First-principles data

According to DFT-HSE06, a vacant O site with NH introduced, near the interface of amorphous HfO2 on amorphous In2O3 (0.6 Å from interface 1 on the amorphous In2O3 side) (remark: one site in one model; a metastable level; the glass itself may hold the carrier; the passivant doesn't stay bonded at the defect; includes a wider rearrangement of the stack; this method missed its lab check) has an E(+4/+3) − EV, with EV of amorphous In2O3 of 1.87 eV and an E(+3/+2) − EV, with EV of amorphous In2O3 of 1.14 eV.